Calculated properties

| compound | symmetry | case | theory | remark | result | lab value |
|---|---|---|---|---|---|---|
| Cs2SnBrI5 | I4mm | neutral V(Cs), 36-atom cell, from the pure elements | PET-OMat-S (machine-learned potential) | - | defect formation enthalpy ΔHf 3.94 eV | - |
| SnCuO2 | P4mm | sheet, 3 layers | PBE+D3(BJ) | - | work function φ 5.12 eV | - |
| TiVC2 | R-3m | neutral Vac(V), 28-atom cell, from the pure elements | revPBE | doubtful: it includes the strain energy of another functional's geometry | defect formation enthalpy ΔHf 6.22 eV | - |
| Ir2Co | Immm | (100) facet, 6.7 Å film | DFT-PBEsol | - | surface energy per unit area 3.14 J m⁻² | - |
| Hf2SnSiO8 | I-4m2 | - | B3LYP | - | calculated largest energy gap near the Fermi level 5.634 eV; calculated HOMO-LUMO gap 5.634 eV | - |
| zinc-blende AlP | F-43m | (110) surface, 11.7 Å film | revPBE+D3(BJ) | doubtful: it includes the strain energy of another functional's geometry | surface energy per unit area 1.26 J m⁻² | - |
| CdCl2 | R-3m | - | PBE+D3(BJ) | doubtful | hole effective mass mh* harmonically averaged over directions 1.353 m_e | - |
| rocksalt CaSe | - | - | PBE+D3 | - | formation enthalpy -2.09 eV per atom | formation enthalpy -88 kcal/mol (298 K) |
| cubic ZrC | - | (001) facet, 11.8 Å film | DFT-PBE | - | N(E) within ~0.2 eV of EF 0.171 states/eV per atom | - |
| GeBi3SbSe7 | P3m1 | neutral Ge-on-Se antisite (site 7 of 7), 36-atom cell | rVV10 | - | calculated HOMO-LUMO gap 0.059 eV | - |
| ordered Sc0.5Al0.5N | P3m1 | (11-20) facet, 10.0 Å film | vdW-DF-C09 | - | E_vac − E_VBM 4.21 eV | - |
| ordered Sn0.0625Ge0.0625Si0.875 | Cm | - | DFT-PBE | doubtful: the gap is so narrow that the bands may be inverted | electron band mass 0.26 m_e | - |